Simulation summary

compound, symmetry, functional, remark, magnetic moment [μB per atom]
Pt11GeS24, "R-3, no. 148", rev-vdW-DF2, -, 0.00
Cr3KS5, "C2/m, no. 12", r2SCAN, -, 0.00
Mo7AuSe16, "P1, no. 1", r²SCAN+rVV10, the magnetic order is undecided, 0.04
SnInCuS4, "Imma, no. 74", r²SCAN+rVV10, -, 0.00